Simulation summary

YTiNbO6 (P-31c)
functional: DFT (r2SCAN)
density-of-states mass of conduction electrons: 11 mₑ
effective density of states for electrons at T = 300 K: 8.8e+20 cm^-3
energy separation between the two lowest conduction bands: 0.00 eV
hole eff. mass: 2.8 mₑ
effective hole mass for density of states calculations: 8.4 mₑ
effective valence band density of states (300 K): 6.1e+20 cm^-3

Ga2Sr5F16 (Ccce)
functional: DFT (r2SCAN)
density-of-states mass of conduction electrons: 0.57 mₑ
effective density of states for electrons at T = 300 K: 1.1e+19 cm^-3
energy separation between the two lowest conduction bands: 0.51 eV
hole eff. mass: 24 mₑ
effective hole mass for density of states calculations: 13 mₑ
effective valence band density of states (300 K): 1.2e+21 cm^-3